Crystal; Symmetry; Case; Functional; Remark; Result
Rh-site Nb at the [11̄0] symmetric tilt Σ3 (112) grain boundary in CsCl-type RhAl; -; solute on the Rh site 1.4 Å away from the interface plane, boundary area of 0.87 nm² per solute atom; DFT (r2SCAN); not checked against measurements; solute binding energy relative to a substitutional site in bulk RhAl, negative if bound -0.51 eV
wurtzite GaN; -; Ta interstitial, spin state with total moment 1 μB for defect charge +4 and 0 μB for defect charge +3, metastable form of the defect at charge +4; DFT (r2SCAN); "the same atoms are lower as another defect; an unsure charge correction; such energies were too low in their lab check"; "vertical emission energy for radiative capture of an electron by the defect in charge state +4 1.43 eV; vertical optical ionization energy, hole to the valence band, initial charge state +4 0.93 eV"
gas-phase ligand-exchange TS for ReF₆ + BH₃ → ReHF₅ + BH₂F; -; doublet path, step 1 of 2; ωB97X-D3(BJ); -; "magnitude of ν_imag 273 cm^-1; Hirshfeld charge of the first reactant fragment 0.17 e; Nα − Nβ on the first reactant fragment 1.00"
amorphous InGaO_x (In/Ga = 1/2); -; "Ga atom (bonded to 5 O; to 6 O without the defect; 2.01 Å from the defect) at an O vacancy (charge +2; the missing O was bonded to 2 In and 1 Ga; nearest metals Ga at 2.0 Å, In at 2.1 Å, In at 2.5 Å, In at 3.0 Å and In at 3.2 Å)"; HSE06 on r2SCAN geometries; "such values missed their lab check; a learned potential made the glass; the sign means little, as η is near 1"; C_Q(⁷¹Ga) -17.5 MHz
hydroxylated wurtzite ZnO(0001) with a bridging OH density of 5.6 × 10¹⁴ cm⁻²; -; "O atom (in C3H10NOSn; bonded to H and Sn, and to Zn of the surface) of the adsorbed product of the step O-SnMe(NMe2)2* + H2O → O-SnMe(NMe2)(OH)* + HNMe2 (earlier: SnMe(NMe2)3 binds at O-H and loses NMe2 as HNMe2), adsorption density 0.92 nm⁻²"; HSE06 ΔSCF on r2SCAN+rVV10 geometries; "its lab check passed, but had no case like this; the slab has an unscreened polarization field; the slab's own field lowers the top's lines by roughly 0.2 eV against the substrate's; the product may have lower forms"; "O 1s BE (vs. E_vac of the adsorbate-free surface, one-point calibration to experiment) 534.59 eV; XPS chemical shift of O 1s from the substrate component 1.48 eV"
a Si dangling bond (backed by two Si and one O) near the interface of HfSiO4 on Si(001); -; 0.7 Å into the Si from interface 1, the upper (001) face of Si against HfSiO4, total charge 0, reaction: Si-H → H in one of that atom's back bonds; r2SCAN + harmonic transition-state theory; "one path at one site in one model; only H's modes are counted, with one too many at the saddle; no tunnelling; the same calculation in HSE06 missed its lab check"; "kH/kD for the forward reaction at 125 °C 1.3; kH/kD for the forward reaction at 400 °C 1.1"
zircon (ZrSiO₄); -; Re replacing Si, atoms exchanged with reservoirs of the pure elements; hybrid DFT (HSE06); "an unsure finite-size correction; a hybrid suits this metal reservoir poorly; not checked against measurements"; ΔEf(q = -5) with the Fermi energy at the VBM 35.65 eV
HfN; Fm3̄m; In diffusion by exchange with a vacancy, Hf-site substitutional–vacancy pair, vacancy also on the Hf site; DFT (r2SCAN); -; "Bader charge on In at the saddle point 1.63 e; magnetic moment of In at the transition state 0 μ_B; saddle-point relaxation volume 7.5 Å^3; d_min(In-N) at the TS 2.20 Å"